Q: What does r2SCAN+rVV10 and r2SCAN give for hexagonal WMoSeS3 (space group P-6m2)?
A: The frequency ω of the strongest infrared-active mode is 295 cm^-1, the IR intensity of the most intense mode is 49.3 km/mol, the summed IR intensity ΣI_IR is 82.6 km/mol and the maximum polar-mode LO frequency ω_LO is 468 cm^-1.

Task: estimate the r2SCAN + spin-orbit coupling result for 1T'-molybdenum(IV) telluride (remark: The undoped crystal's own electrons and holes change the coefficient by 10 μV/K or more up to 10²⁰ per cm³ at 300 K, up to 10²¹ at 600 K and up to 10²¹ at 900 K, and the second set's often at heavier doping and lower temperature too. Those values, of which some even have their sign reversed, hang on the overlap, and on giving electrons and holes the same relaxation time. r2SCAN can close a real gap. HSE06 gives these bands no gap).
Answer: intrinsic conductivity per unit relaxation time (σ/τ) along the best-conducting principal axis at T = 300 K 17 ×10¹⁸ per Ω m s, intrinsic conductivity per unit relaxation time (σ/τ) along the best-conducting principal axis at T = 600 K 27 ×10¹⁸ per Ω m s, intrinsic conductivity per unit relaxation time (σ/τ) along the best-conducting principal axis at T = 900 K 37 ×10¹⁸ per Ω m s, second-highest principal conductivity over scattering time at 300 K without doping 13 ×10¹⁸ per Ω m s, second-highest principal conductivity over scattering time at 600 K without doping 22 ×10¹⁸ per Ω m s and second-highest principal conductivity over scattering time at 900 K without doping 30 ×10¹⁸ per Ω m s

Q: What does r2SCAN + spin-orbit coupling give for electron transport in monoclinic Na2TeO3 (sodium tellurate(IV)) (space group P21/c)?
A: The maximum S²σ/τ at 300 K is 8.8 ×10¹⁰ W/(m K² s), the maximum S²σ/τ at 600 K is 21 ×10¹⁰ W/(m K² s) and the maximum S²σ/τ at 900 K is 33 ×10¹⁰ W/(m K² s).

Q: What does r²SCAN give for hexagonal AgCuGa2O4 (space group P-6m2) (at 600 K)?
A: The median mean free path (MFP) of heat-conducting phonons is 24 nm, the median speed of heat-carrying phonons is 3.6 km/s and the thermal-conductivity-weighted median phonon lifetime is 6.7 ps.

Task: estimate the HSE06 + spin-orbit coupling result for electrons in Ca6AlN5 (space group P63/mcm).
Answer: S at carrier concentration 1e+18 cm⁻³ and T = 600 K -462 μV/K, S at carrier concentration 1e+19 cm⁻³ and T = 600 K -268 μV/K and S at carrier concentration 1e+20 cm⁻³ and T = 600 K -107 μV/K

Task: estimate the r2SCAN+U result for trigonal LiCaNiF6 (space group P-31c).
Answer: root-mean-square displacement of lithium along the c axis at 298 K 0.142 Å, u_rms of Li perpendicular to c at 298 K 0.114 Å, root-mean-square displacement of calcium along the c axis at 298 K 0.083 Å, u_rms of Ca perpendicular to c at 298 K 0.098 Å, root-mean-square displacement of nickel along the c axis at 298 K 0.090 Å and u_rms of Ni perpendicular to c at 298 K 0.081 Å

Task: estimate the r²SCAN result for rhombohedral La2MgTiO6 (lanthanum magnesium titanate) (space group R-3).
Answer: frequency ω of the strongest infrared-active mode 344 cm^-1, IR intensity of the most intense mode 4541 km/mol, summed IR intensity ΣI_IR 11301 km/mol and maximum polar-mode LO frequency ω_LO 697 cm^-1

Q: What does HSE give for Zn2SeS (space group P-4m2)?
A: The optical dielectric constant is 5.58, the refractive index is 2.36, the birefringence magnitude is 0.001, the reflectivity below the band gap is 0.164 and the electronic polarizability α_e is 12.2 Å³ per formula unit.